Computed values

| Crystal | Case | Theory | Remark | Minimum N–Si bond length [angstrom] | Longest N–Si bond length [angstrom] | N(surface)-Si(adsorbate) bond distance [angstrom] |
|---|---|---|---|---|---|---|
| bare β-Si3N4(10-10) | surface N atom (bonded to 2 Si, and to Si of the adsorbate; level with the adsorbate-free surface's top heavy atom; one of 2 alike) beside reacted SiCl4 (split into Cl2Si (on N) and 2 × Cl (on Si)), coverage 0.76 per nm² | r²SCAN+rVV10 | other products may be lower | 1.74 | 1.75 | 1.73 |